Calculated properties

PBEsol run on chalcostibite CuSbS2, titanium on the copper site, 12.5% Ti (remark: doubtful) finished: net spin magnetic moment per cell = 0.408 Bohr magnetons, max. atomic spin moment ms = 0.218 Bohr magnetons
LDA run on Pb4SnS4Te [R3m], (11-20) surface, 6.3 Å film (remark: doubtful: it includes the strain energy of another functional's geometry) finished: surface energy per unit area = 0.63 J/m²
vdW-DF-C09 run on CoPdAu2In [P3m1], neutral cobalt-on-gold antisite (8-fold site), 30-atom cell finished: density of electronic states g(E) within roughly 0.4 eV on either side of the Fermi level = 1.146 states/eV per atom, electron spin polarization in an energy window around EF = -7.96 %, net spin magnetic moment per cell = 1.684 Bohr magnetons, max. atomic spin moment ms = 1.856 Bohr magnetons
PBEsol run on Ba6IrO2 [C2/m], (010) surface, 6.5 Å film finished: density of electronic states g(E) within roughly 0.2 eV on either side of the Fermi level = 0.702 states/eV per atom
HSE06 run on UBi2O6 (11-20) [P-3m1], 3.9 Å film finished: mean nearest-neighbour (NN) spacing = 2.090 Å, separation of the film's two opposite outermost atomic planes = 2.432 Å, minimum distance between any two atoms = 1.986 Å
PBEsol run on InAl4N2P3 [R3m], (11-20) surface, 5.5 Å film finished: electron affinity (EA) = 4.61 eV
optPBE-vdW run on Ca3V2O8 [C2/m], magnesium on the vanadium site, 1 in 8 finished: net spin magnetic moment per cell = 2.999 Bohr magnetons, max. atomic spin moment ms = 0.646 Bohr magnetons
PBEsol run on rock-salt InP, titanium on the indium site, 1 in 16 finished: density of electronic states g(E) within roughly 0.4 eV on either side of the Fermi level = 0.456 states/eV per atom
PBEsol run on CoPtO4 [I41md] finished: density of electronic states g(E) within roughly 0.4 eV on either side of the Fermi level = 0.641 states/eV per atom, electron spin polarization in an energy window around EF = -8.68 %, max. atomic spin moment ms = 0.774 Bohr magnetons
r2SCAN run on Ba2IrAuGe [P4/nmm] (remark: doubtful: it includes the strain energy of another functional's geometry) finished: E_f = -0.67 eV/atom
r2SCAN+rVV10 run on RbBaBr3 (100) [Pmmn], 9.8 Å film finished: surface energy per unit area = 0.32 J/m²
HSE06 run on Ti4N2PSb [P-6m2], neutral antimony-on-phosphorus antisite, 32-atom cell, from the pure elements (remark: doubtful: it includes the strain energy of another functional's geometry) finished: formation enthalpy = 2.20 eV